Calculated properties

| formula | case | theory | remark | segregation energy from the same sort of site in bulk RuAl (negative if bound) (most stable site) [eV] |
|---|---|---|---|---|
| H interstitial at the Σ3 (112)[1-10] symmetric tilt grain boundary of CsCl-type RuAl | 1.15 solute atoms per nm² | r²SCAN | not checked against measurements | -0.28 |